Calculated properties

gallium(III) nitride (GaN), cadmium-for-gallium substitution, charge 0, spin 1/2, about Cs symmetry, nucleus: Ga with 4 N at 1.91 to 1.95 Å, 4.77 Å from the atom with the most spin, mean of 2 alike; hybrid DFT (HSE06); e²qQ/h for ⁶⁹Ga -8.30 MHz; η 0.12; atomic spin population (Voronoi partitioning) 0.000 electrons; N<sub>s</sub>↑ − N<sub>s</sub>↓ in the atom's PAW sphere -0.001 electrons; d contribution to the site's PAW-sphere spin magnetisation 0.001 electrons
β-Ga2O3 [C2/m], Mg on Ga's site next to S on O's site, charge 0, spin 1/2, on the O site with 3 Ga at a mean 1.91 Å and the Ga site with 6 O at a mean 2.00 Å, about C1 symmetry, nucleus: Ga with 6 O at 1.92 to 2.07 Å, 3.19 Å from the atom with the most spin; PBEsol on HSE06 geometries (remark: this charge is never the stable one); e²qQ/h for ⁶⁹Ga 9.48 MHz; atomic spin population (Voronoi partitioning) -0.002 electrons